According to PET-OMat-S (machine-learned potential), MgCd3Te4 (P1) (Cm order with 42% unlike pairs) has an E − E(Pm ordering) of 0.003 meV per atom.
At the PBE+D3(BJ) level, GaAlN₂ (P2/m) (remark: doubtful: it includes the strain energy of another functional's geometry) shows an E − E(Pm ordering) of 3.580 meV per atom.
At the PET-MAD-S 1.6 (machine-learned potential) level, Ge₄Se₃S (Cmc2₁) (remark: doubtful: it includes the strain energy of another functional's geometry) shows an E − E(Pm ordering) of -0.443 meV per atom.
According to DFT-PBEsol, Pb8S3Se5 (P2/m) has an E − E(Pm ordering) of -2.277 meV per atom.